When NiTi3Si4 (Pm, No. 6) (+1.5% biaxial strain in the (001) plane) is calculated with PET-MAD-S 1.6 (machine-learned potential), the volume is 14 Å³ per atom.
When CaMnO2 (C2/m) is calculated with GGA-PBE, the volume is 12 Å³ per atom.
When GeSi9 (R3m, No. 160) (+1.6% uniaxial strain along [0001]) is calculated with Tersoff (force field), the volume is 20 Å³ per atom.
We ran PET-OMat-S (machine-learned potential) on Ni2Pt3IrFe2 (Pmmm, No. 47) and found that its volume is 14 Å³ per atom.